First-principles data

Formula  Symmetry  Case  Method  Remark  Phonon-limited basal-plane resistivity at 300 K [micro-ohm cm]  300 K lattice-scattering resistivity along c [micro-ohm cm]  Electron-phonon coupling parameter  Mean free path of electrons at 300 K [nm]  measured
HfIr4TiZn2  P4/mmm, tetragonal  -  DFT-r2SCAN  doubtful  13.79  11.46  0.039  65.22  -
GaHf2N  P63/mmc, hexagonal  -  DFT-r2SCAN  -  21.04  26.14  0.399  7.623  -
AuPt  P63/mmc, hexagonal  -  DFT-PBEsol  -  5.591  5.939  0.226  16.69  Au0.5Pt0.5 (alloy): resistivity = 43.5 μΩ cm (quenched single-phase solid solution, approximate maximum near 50% Au)
Al3Cu2PtZr3  P-62m, hexagonal  -  DFT-r2SCAN  -  74.36  27.67  0.260  5.626  -
As2CNV4  P-3m1, trigonal  -  DFT-r2SCAN  -  67.80  52.83  0.867  2.042  -
CoSn2  I4/mcm, tetragonal  -  DFT-PBEsol  -  10.77  23.39  0.243  11.63  -
Zr4RuRh  P4/mmm  -  DFT-r2SCAN  -  24.04  60.19  0.415  5.425  -
NbTa2W5  I4/mmm, tetragonal  -  DFT-r2SCAN  -  4.093  4.071  0.200  22.26  -
Cu5Pt  P-62m, hexagonal  -  DFT-r2SCAN  -  3.421  4.258  0.166  24.90  -
Mo5Ti  P-3m1, trigonal  -  DFT-r2SCAN  -  5.907  6.819  0.267  14.90  -
Mo2IrRh  I4/mmm  -  DFT-r2SCAN  -  7.245  7.497  0.380  12.76  -
CHf2Sb  P63/mmc, hexagonal  -  DFT-r2SCAN  -  20.17  32.65  0.538  5.974  -
C2InPTa4  P-6m2, hexagonal  -  DFT-r2SCAN  -  19.18  45.48  0.476  6.084  -
NbSbSi  P4/nmm, tetragonal  -  DFT-r2SCAN  -  17.70  23.15  0.096  24.30  -
C2CdGaV4  P-6m2, hexagonal  -  DFT-r2SCAN  -  32.65  137.6  0.335  5.736  -
AgAl2NiRu  I4mm, tetragonal  biaxial ε∥ = +0.75%, (001) plane  DFT-r2SCAN  -  9.895  12.68  0.213  12.75  -